formula	space group	system	theory	theoretical smallest direct gap [eV]
Pb2CdSnSe4(11-20) slab	R3m, rhombohedral	10.5-Å-thick slab	HSE06	1.078
Cs2Tl3Cl5(010) slab	C2/m, monoclinic	9.1-Å-thick slab	optB88-vdW	3.560
Re2SSe3	P-1	sheet, 2 layers	r2SCAN+D3(BJ)	1.347
Pb2CdS3(001) slab	Cmcm, orthorhombic	11.7-Å-thick slab	LDA	1.479